First-principles data

reaction MoCp2Cl2* → Mo(cyclo[CCHCHCHCH])CpCl2* + H* on Mo(110) precovered with 11.4 Si per nm², 1.75 nm² surface supercell / r2SCAN+rVV10//rev-vdW-DF2 (remark: the same calculation in rev-vdW-DF2 missed its lab check on clean surfaces' barriers; the surface itself rearranges; it binds differently on the clean surface) / energy of the transition state less that on the clean surface, both relative to the gas: 2.61 eV
CH3CH2I* → CH2CH2I* + H* on Ru(0001) precovered with 2.9 tmm nm⁻², 1.02 nm² cell, tmm: trimethylenemethane / r2SCAN+rVV10//rev-vdW-DF2 (remark: the same calculation in rev-vdW-DF2 missed its lab check on clean surfaces' barriers; it binds differently on the clean surface; the clean surface's value is doubtful; further bonds break past the saddle) / energy of the transition state less that on the clean surface, both relative to the gas: 1.83 eV